Computed values

Calculations on ScBiTe3 (#160) (start: r²SCAN) with GW (G0W0 from r2SCAN) yield a calculated VBM–CBM gap of 1.45 eV.
Calculations on K2NiF4-type distrontium ruthenate (spin-restricted) with r2SCAN yield a calculated VBM–CBM gap of 0.00 eV.
With r2SCAN, we obtain for Ag2BaTlTe4 (#107) a calculated VBM–CBM gap of 0.00 eV.
With DD-r2SCANH with spin-orbit coupling, we obtain for HfCs2O3 (#63) a calculated VBM–CBM gap of 6.99 eV.
Calculations on Al7Si16AsO48 (#1) with HSE06 yield a calculated VBM–CBM gap of 5.02 eV.
Calculations on Zr7Ba2O16 (#148) with HSE06 yield a calculated VBM–CBM gap of 5.43 eV.
Calculations on ZnPd9Sb2 (#123) with r2SCAN yield a calculated VBM–CBM gap of 0.00 eV.
Calculations on KU2O6 (Fm-3m) with HSE06 yield a calculated VBM–CBM gap of 2.99 eV.